Simulation summary

## Sn2Cu3Ni3 [Pm, monoclinic]
r²SCAN results
volume: 13.2 Å³/atom